First-principles data

[RPBE ΔSCF on r²SCAN+rVV10 geometries] bare (111)-oriented platinum surface, Cl atom (bonded to 3 Pt of the surface; one of 2 alike) of reacted Cl2 (split into 2 × Cl (on Pt)), surface concentration Γ = 0.94 nm⁻² (remark: other products may be lower): core-level Cl 2p3/2 binding energy (from the Fermi level, calibrated to one measured line) = 198.47 eV
[RPBE ΔSCF on r²SCAN+rVV10 geometries] bare cubic TaN(100), distorted, Cl atom (in Cl4MoO; bonded to Mo) of reacted MoOCl4 (split into Cl4Mo (on N and Ta) and O (on Ta)), coverage 0.65 per nm² (remark: its lab check passed, but had no case like this; the thin slab distorts; the surface is metastable, as it has a lower form; the slab is probably too thin, so it may be 0.4 eV off; other products may be lower): core-level Cl 2p3/2 binding energy (from the Fermi level, calibrated to one measured line) = 197.37 eV
[PBEsol ΔSCF on r²SCAN+rVV10 geometries] β-Si₃N₄ (0001) surface holding 6.0 F atoms and 6.0 NH species per nm², Cl atom (bonded to Ta; Cl-Ta 2.24 Å) of intact adsorbed TaCl5, surface concentration Γ = 0.67 nm⁻² (remark: its lab check passed, but had no case like this): core-level Cl 2p3/2 binding energy (from the vacuum level of the adsorbate-free surface, calibrated to one measured line) = 205.49 eV
[HSE06 ΔSCF on r²SCAN+rVV10 geometries] bare alpha-Al₂O₃ (0001), Cl atom (bonded to Al of the surface) of the adsorbed product of the step BCl3 → BCl2* + Cl*, surface concentration Γ = 0.73 nm⁻² (remark: its lab check passed, but had no case like this; the product may have lower forms): core-level Cl 2p3/2 binding energy (from the vacuum level of the adsorbate-free surface, calibrated to one measured line) = 203.18 eV